methylated amorphous SiO₂ as a model for SiOCH, with 2.8 Si–CH₃ nm⁻² and 1.4 OH nm⁻², bis(2,4-dimethylpentadienyl)ruthenium adsorbed on a full inhibitor layer of (dimethylamino)trimethylsilane (bound by SiMe3(NMe2) + H* → SiC3H9* + C2H7N; 0.7 per nm²), in-plane cell area 1.45 nm² by r2SCAN+rVV10 (remark: one patch of a glass that a learned potential made; the slab may have a lower form) → shortest distance from the molecule's H to the surface's O 2.55 Å, z(Ru, precursor) − z(top heavy atom, undisturbed layer) 1.2 Å, net charge of the adsorbed molecule by Bader charge analysis 0.01 e